According to rev-vdW-DF2, the band of the Si-O stretch of OH bonded to Si (the lower in wavenumber of 2 such; one mode per cell) at the reacting site before the step O-H* + O-Ru(EtCp)* → (O)2Ru* + EtCpH (earlier: Ru(EtCp)(dmpd) binds at O-H and loses dmpd as Hdmpd; dmpd = 2,4-dimethylpentadienyl) on OH-terminated amorphous SiO2 (4.1 OH nm⁻²) (1.5 nm² cell) (remark: one small patch, and a learned potential made the glass) has a d_avg of the bonds involved in the stretching mode of 1.652 angstrom.